DFT results

* (111) face of TiN with a complete NH adlayer in the bulk-continuation nitrogen sites, tricarbonyl(2,3-dimethylbutadiene)ruthenium adsorbed, in-plane cell area 0.93 nm²: r2SCAN+rVV10 change in the cell's dipole moment on adsorption (positive if its positive end points outward) -0.13 e Å, change in work function on adsorption 0.25 eV, zero-point correction to the adsorption energy 0.02 eV, harmonic entropy of adsorption (250 °C, 1 bar) -194 J/(mol K)
* a-HfO2 with a surface OH coverage of 6.7 per nm², trichloro(cyclopentadienyl)hafnium adsorbed on a full inhibitor layer of butanethiol (bound by BuSH + OH* → C4H9S* + H2O; 3.3 per nm²), in-plane cell area 1.19 nm²: transition-state theory on ωB97M-V//r2SCAN+rVV10 (remark: not checked against measurements; one patch of a glass that a learned potential made; with estimated vibrations) Arrhenius activation energy of molecular desorption (250 °C) 1.59 eV, log10 of the rate constant of molecular desorption in s⁻¹ (150 °C) 0.0, log10 of the rate constant of molecular desorption in s⁻¹ (250 °C) 3.6, log10 of the rate constant of molecular desorption in s⁻¹ (350 °C) 6.1
* bare ruthenium(0001), reaction Si(OH)(OtBu)3 → C12H27O4Si* + H* (by O-H scission; Si(OH)(OtBu)3 = tris(tert-butoxy)(hydroxy)silane) at a full inhibitor layer of aniline (bound by aniline → C6H6N* + ½ H2; 1.9 per nm²), less one molecule per cell,, in-plane cell area 1.57 nm²: r2SCAN+rVV10 (remark: not checked against measurements; an unconfirmed saddle) transition-state energy (relative to the separated reactants) -1.83 eV, activation barrier (from the adsorbed state) 0.06 eV, shift of the transition-state energy by the inhibitor (inhibited less uninhibited surface, each at its best site) -0.51 eV
* Si(100)-(2×1), with one H on each dimer atom, carrying the product of Si-H* + MoO2Cl2 → Si-MoO2Cl* + HCl (with one of its O inserted into a bond of the surface), reaction MoOCl(μ-O)* + H2 → MoHCl(OH)(μ-O)*, 10 Pa gas pressure, 1.18 nm² cell: transition-state theory on r2SCAN+rVV10 (remark: not checked against measurements; a barrierless path may exist; a spin crossing wasn't calculated; a structure isn't fully relaxed; its electronic state is in doubt; the path runs on past a lower product; the path was followed in a higher electronic state; the precursor's own reaction is doubtful; the product can fall back, so it assumes a further step that takes 1 s) log10 of the net rate per site in s⁻¹, ignoring competing reactions (150 °C) -8.6, log10 of the net rate per site in s⁻¹, ignoring competing reactions (250 °C) -7.8, log10 of the net rate per site in s⁻¹, ignoring competing reactions (350 °C) -8.1, log10 of the net rate per site in s⁻¹, ignoring competing reactions (450 °C) -8.3